Compound  Method  Electron barrier from the first layer into the second layer [eV]  Hole barrier from the first layer into the second layer [eV]  Theoretical band gap E_g of the first layer [eV]  Theoretical band gap E_g of the second layer [eV]
In0.25Ga0.75As0.5625P0.4375/In0.125Al0.4375Ga0.4375As heterojunction on a (001) GaAs substrate  HSE06 with spin–orbit coupling  0.254  0.022  1.470  1.746
In0.1875Al0.125Ga0.6875P/In0.3125Ga0.6875As0.6875P0.3125 heterojunction on a (001) GaAs substrate  HSE06 with spin–orbit coupling  -0.255  -0.390  1.889  1.244
AlAs0.375Sb0.625/InAs on InAs(001)  HSE06 with spin–orbit coupling  -1.130  0.072  1.357  0.300
In0.8125Al0.1875As0.8125P0.1875/InP heterojunction on a (001) InP substrate  HSE06 with spin–orbit coupling  0.124  0.328  0.932  1.384